First-principles data

compound, symmetry, system, method, remark, result
an adlayer of dmbd on Ru(10-11), -, "0.93 nm² cell, dmbd: 2,3-dimethylbutadiene", r²SCAN+rVV10//rev-vdW-DF2, "not checked against measurements; a forced packing, past saturation", "average binding energy per adsorbate at 4.3 per nm², with negative meaning bound -1.18 eV"
a-Ta2O5 (4.7 OH/nm²), -, "reaction HfI4 → HfI3* + I*, cell footprint 1.27 nm²", rev-vdW-DF2//r²SCAN+rVV10, r2SCAN+rVV10 missed its lab check on barriers; a lower path may exist; one patch of a glass that a learned potential made; the saddle covers only part of the step; the slab has a lower form, ETS relative to the separated reactants -1.34 eV
Al7BN8, Cm, "zinc interstitial (Zn_{i}), chemically ordered alloy", DFT-r2SCAN, the guest may have taken a host atom's site, "net atomic charge of Zn from Bader analysis, defect charge state +1 1.09 e"
monoclinic zirconium dioxide, P21/c, "defect pair of a chlorine-on-oxygen substitution and a germanium-on-zirconium substitution (Cl_{O}–Ge_{Zr}), defect charge +1, O site with CN = 3, host d(O–Zr) = 2.05–2.16 Å", DFT-r2SCAN, such values missed their lab check, "initial-state O 1s core-level binding-energy shift relative to the perfect crystal (single atom 2.1 Å from the defect center, lower value of the 2 inequivalent sites at that distance) 0.38 eV; initial-state ΔEB(O 1s) w.r.t. perfect crystal (one atom at r = 2.1 Å from defect center, higher-valued of 2 site types at this r) 0.47 eV; ΔEB(O 1s) w.r.t. perfect bulk (initial-state approx., 1 atom, 2.2 Å from defect center) 0.32 eV; ΔEB(O 1s) w.r.t. perfect bulk (initial-state approx., 1 atom, 2.4 Å from defect center) 0.44 eV; ΔEB(O 1s) w.r.t. perfect bulk (initial-state approx., 1 atom, 2.7 Å from defect center) -0.43 eV; ΔEB(O 1s) w.r.t. perfect bulk (initial-state approx., 1 atom, 3.0 Å from defect center) 0.72 eV"
amorphous InGaZnO4 (cooled at 270 K/ps), -, "O atom (bonded to 1 In and 3 Zn at 1.90 to 2.27 Å), defect-free, quenched sample 3", LAK on r²SCAN geometries, such values missed their lab check; a learned potential made the glass, oxygen-17 quadrupolar coupling C_Q 1.33 MHz
methylated amorphous SiO2 with 2.8 × 10¹⁴ Si-CH3/cm² and 1.4 × 10¹⁴ OH/cm² (SiOCH model), -, "reaction O-H* + RuCpEt(CO)2 → O-RuEt(CO)2* + CpH (RuCpEt(CO)2 = dicarbonyl(cyclopentadienyl)(ethyl)ruthenium) at a full inhibitor layer of bis(dimethylamino)dimethylsilane (bound by SiMe2(NMe2)2 + H* → SiC4H12N* + C2H7N; 0.7 per nm²), cell footprint 1.45 nm²", rev-vdW-DF2//r²SCAN+rVV10, not checked against measurements; one patch of a glass that a learned potential made; the slab may have a lower form, "ETS relative to the separated reactants 1.20 eV; reaction barrier from the adsorbed state 1.79 eV; TS energy on the inhibited surface relative to that on the uninhibited surface, each at its best site 0.60 eV; energy of the adsorbed products relative to the separated reactants 0.94 eV; energy of the separated products relative to the separated reactants 1.70 eV"
"CoCp(CO)2 adsorbed on hydroxylated monoclinic HfO2(-111), with 2.3 terminal OH, 2.3 bridging OH and 2.3 H2O per nm²", -, "coverage 0.76 per nm², intact", RPBE-D3//r²SCAN+rVV10, not checked against measurements, "adsorption energy, defined as E(adsorbate/surface) − E(surface) − E(free adsorbate) -0.64 eV"
V_O with added H near the a-HfO2/a-SiO2 interface, -, "d_int = 0.3 Å (in a-HfO2, from interface #1)", DFT-HSE06, one site in one model; the passivant doesn't stay bonded at the defect, "integrated spin density in charge state +3 0.00 μ_B; nearest-neighbor distance of the H atom, to O, charge state +3 0.961 Å; IAO atomic charge of H for the defect in charge state +3 0.41 e"
amorphous In-Ga-Zn oxide (In:Ga:Zn = 1:3:6), -, O vacancy (charge +2), DFT-r2SCAN, "not checked against measurements; a learned potential made the glass; without the cell's charged background, about 0.2 eV higher per unit of positive charge; with the core hole its sign may differ; some sites aren't minima in HSE06; some sites include a lasting rearrangement of the glass", "site-averaged initial-state chemical shift of the O 1s binding energy (mean for neighbouring O atoms up to 4 Å from the defect, relative to their own defect-free values, 17 defect sites) 0.13 eV; lowest of 17 per-site averages of the initial-state O 1s XPS binding energy shift for oxygen within 4 Å of the defect, with respect to the same atoms in its absence -0.17 eV; ΔBE(O 1s) (initial state, with defect minus without for the same atoms, mean over O at r ≤ 4 Å from the defect, max over 17 sites) 0.33 eV"
splitting of CHNH2* into NH2* and CH* on the TaSi2(10-12) surface with silicon as the outermost layer, -, -, RPBE//rev-vdW-DF2, not checked against measurements; the surface itself rearranges, "reaction energy E_rxn, non-interacting separate adsorbates -1.33 eV"
wurtzite AlN with Hf on 6.25% of the cation sites and compensating vacancies on 2.08% of the cation sites, -, "stress-free, one quasi-random Al44Hf3N48 cell, single domain", DFT-HSE06, not checked against measurements, e33 1.73 C/m2; e31 -0.57 C/m2; e15 -0.32 C/m2; effective e31 of a clamped film -1.17 C/m2
InAs (indium arsenide), -, "hafnium-on-indium substitution (Hf_{In}), defect charge +1, carrier-phonon scattering not included", HSE06 (partly with r²SCAN force constants) + T-matrix and Boltzmann transport, the same calculation in r2SCAN missed its lab check on dopants that give free carriers; the defect's scattering is probably a little low, κL at room temperature with 1 × 10¹⁷ defects/cm³ 27.2 W/m-K; lattice thermal conductivity (LTC) with 1 × 10^18 defects/cm^3 at room temperature 27.0 W/m-K; phonon contribution to the thermal conductivity at room temperature with 1 × 10¹⁹ defects per cm³ 25.3 W/m-K; κL at room temperature with 1 × 10²⁰ defects/cm³ 17.5 W/m-K; lattice part of the thermal conductivity at room temperature with 1 × 10²¹ defects per cm³ 7.82 W/m-K
interstitial O2 molecule in amorphous In-Ga-Zn oxide (In:Ga:Zn = 3:1:2), -, -, HSE06 (relaxed in HSE06), "a learned potential made the glass; not checked against measurements, and a related check on crystals missed", standard deviation over sites beside voids of the effective correlation energy U 0.54 eV
gaseous SiCl2(NH3), -, name: amminedichlorosilicon, binary-encounter-Bethe (BEB) theory on Hartree-Fock orbitals with an ωB97M-V threshold, not checked against measurements, electron-impact TICS at 70 eV 12.8 Å²; electron-impact TICS at 100 eV 12.2 Å²; electron-impact TICS at 200 eV 9.29 Å²; electron-impact TICS at 500 eV 5.29 Å²; electron-impact TICS at 1000 eV 3.17 Å²
"Ir(111), with a quarter layer of O in fcc hollows (2×2)", -, "Cl atom (bonded to Al; one of 2 alike) of intact adsorbed AlCl3, coverage 0.98 per nm²", r²SCAN ΔSCF on r²SCAN+rVV10 geometries, "its lab check passed, but had no case like this", Cl 2p3/2 core-electron binding energy (CEBE) from EF on a scale anchored to one measured line 198.25 eV
Si–N bond cleavage in the silicon nitride cluster model Si(OH)3-NH2 by HF with acetic acid in aqueous solution, -, "3 additional explicit water molecules, 1 M preassociated etchant, associative pathway", LC-ωPBE-D3(BJ)/SMD//B3LYP-D4, this method missed its lab check; the change with temperature is unreliable; ωB97M-V's Si-N barriers are far below those from measured etch rates, decadic logarithm of the Eyring–Polanyi rate per bond in s⁻¹ at 80 °C with the pre-formed etchant complex at 1 mol dm⁻³ 10.1
interstitial O2 molecule in a-InZnO with In:Zn = 1:5, -, "cavity-adjacent position occupied in the 0 charge state by spin-triplet O2, with a 2.34 Å Zn–O bond and the second O uncoordinated by metal", DFT-r2SCAN, "a learned potential made the glass; not checked against measurements, and a related check on crystals missed; one site in one model; includes a lasting rearrangement of the glass", (0/2-) charge transition level below the CBM 0.14 eV; (0/1-) charge transition level below the CBM 0.82 eV; (1-/2-) charge transition level below the CBM -0.55 eV
"vacancy-compensated Sc-doped ZrO2 (monoclinic, P21/c) with 6.25% Sc on cation sites and 1.56% vacancies on O sites", -, "εxx = εyy = -1% referred to the polar phase's (111) plane, this phase's own lowest-energy orientation, one SQS realization, Zr30Sc2O63", r²SCAN+rVV10, not checked against measurements; the monoclinic phase is strongly distorted, theoretical band-gap energy (counting any defect levels) 4.07 eV
beta-silicon nitride, -, "niobium-on-silicon substitution (Nb_{Si}), spin magnetic moments of 2 and 1 μB in charge states -1 and -2, respectively", HISS, "such barriers missed their lab check, and real ones can be far lower", "classical barrier to electron trapping by the defect in charge state -1, from configuration-coordinate curves 0.01 eV; nonradiative electron capture barrier in the Marcus approximation, charge state -1 before capture 0.03 eV"
amorphous In-Ga oxide (In:Ga = 1:2), -, "O atom (bonded to 1 In and 2 Ga at 1.83 to 2.09 Å), defect-free, quenched sample 1", r²SCAN with semicore states, such values missed their lab check; a learned potential made the glass, oxygen-17 quadrupolar coupling C_Q 5.51 MHz
MoP4 (molybdenum tetraphosphide), C2/c, "DFT-r2SCAN optimised structure, a0 < c0 < b0", r²SCAN + Boltzmann transport with a constant mean free path, "this method missed its lab check; its Fermi surface is small, so slight doping could change this greatly; a component's sign depends on the scattering that is assumed; the bands' parts of the mean Hall coefficient nearly cancel, so unequal scattering could change even its sign", "ordinary RH at 295 K (low-field limit, directional average, negative if electron-like) -47.4 ×10⁻¹⁰ m³/C"
bare (101) surface of anatase TiO2, -, "F atom (in F5Mo; bonded to Mo; F-Mo 1.85 Å) of reacted MoF6 (split into F5Mo (on O and Ti) and F (on Ti)), adsorbed at an areal density of 0.86/nm²", PBEsol ΔSCF on r²SCAN+rVV10 geometries, not checked against measurements; other products may be lower, F 1s core-level shift with respect to Mo-bound F in gaseous MoF6 -2.83 eV
aqueous half-reaction [Ru(NH3)3(H2O)3]³⁺ + e⁻ ⇌ [Ru(NH3)3(H2O)3]²⁺, -, -, LC-ωPBE-D3(BJ)/SMD//B3LYP-D4 with no outer waters and a literature proton hydration energy, the same calculation in ωB97M-V/SMD missed its lab check; the method's mean absolute error on like measurements is 0.44 V, standard reduction potential on the SHE scale 0.42 V
perovskite-structured CaZrO3, -, "Pnma (No. 62), zero-stress lattice, pseudocubic setting a ≤ b ≤ c, mechanically clamped single domain at 0 K", DFT-PBEsol, -, static dielectric constant ε0 in the a direction 56.7; static κ along the b axis 31.6; static permittivity parallel to the c axis 31.6